First-principles data

amorphous gallium zinc oxide with an atomic Ga:Zn ratio of 1:2, Zn atom (bonded to 4 O; 3.74 Å from the defect) at an O vacancy with one H 3.9 Å away (charge -1; as H on metal; the missing O was bonded to 1 Ga and 3 Zn; the metals nearest to the vacant site are Zn at 1.5 Å, Zn at 1.6 Å, Zn at 1.8 Å, Zn at 2.0 Å and Zn at 3.3 Å)
functional: HSE06 on r2SCAN geometries
remark: such values missed their lab check; a learned potential made the glass; metals trap two of the electrons, and in HSE06 such forms are almost never as stable as charge +1
⁶⁷Zn NMR quadrupolar coupling parameter C_Q: -21.7 MHz

amorphous In-Zn oxide (In:Zn = 1:2), Zn atom (bonded to 4 O and 1 H; to 4 O without the defect; 2.12 Å from the defect) at interstitial H (charge -1; as H on metal; nearest metals Zn at 1.6 Å, In at 1.9 Å, Zn at 2.1 Å, Zn at 2.6 Å and Zn at 3.2 Å)
functional: HSE06 on r2SCAN geometries
remark: such values missed their lab check; a learned potential made the glass; usually not the lowest form at this charge
⁶⁷Zn NMR quadrupolar coupling parameter C_Q: -20.7 MHz

amorphous indium zinc oxide with an atomic In:Zn ratio of 1:5, Zn atom (bonded to 3 O; to 4 O without the defect; 1.67 Å from the defect) at an O vacancy (charge 0; the missing O was bonded to 4 Zn; nearest metals Zn at 1.7 Å, Zn at 1.7 Å, Zn at 1.8 Å, Zn at 2.4 Å and Zn at 3.2 Å)
functional: DFT (r2SCAN)
remark: such values missed their lab check; a learned potential made the glass
⁶⁷Zn NMR quadrupolar coupling parameter C_Q: 12.9 MHz
quadrupolar asymmetry parameter η_Q: 0.65

In-Ga-Zn oxide (amorphous, 2:1:3 metal atomic ratio), Zn atom (neighbours O at 1.90, 1.93, 1.98 and 2.43 Å; nearest metal Zn at 2.82 Å; 3.81 Å from the defect) at an O vacancy (charge +2; the missing O was bonded to 2 Ga and 1 Zn; nearest metals Ga at 1.4 Å, Zn at 2.2 Å, Ga at 2.5 Å, Zn at 2.7 Å and Zn at 2.8 Å)
functional: DFT (r2SCAN)
remark: such values missed their lab check; a learned potential made the glass; includes a lasting rearrangement of the glass
⁶⁷Zn NMR quadrupolar coupling parameter C_Q: 33.5 MHz
quadrupolar asymmetry parameter η_Q: 0.69